the cubic Fr₂Te(111) surface (space group No. 225) was studied in r2SCAN+rVV10, where its surface energy equals 0.17 J/m2. triclinic SrFe₆Sb (space group No. 2) was studied in r2SCAN (remark: the magnetic order is undecided), where its largest atomic moment equals 2.90 μB, its size of the spin polarisation at Fermi level equals 65 % and its lead of parallel spins over the best other order equals 0.0 meV per magnetic atom. Within a learned potential, on a structure that the potential relaxed and DFT didn't, hexagonal ZnCo₃V₄O₁₄ (space group No. 173) is found to have a volume by a learned potential, on a structure that it relaxed and DFT didn't of 15.22 Å³ per atom, a formation energy by a learned potential, on a structure that it relaxed and DFT didn't of -1.882 eV per atom and an energy above rivals by a learned potential, on a structure that it relaxed and DFT didn't of 184 meV per atom. hexagonal Mn₈AsSe₇ (space group No. 187) was studied in PBEsol, where its magnetic moment equals 0.00 μB/atom.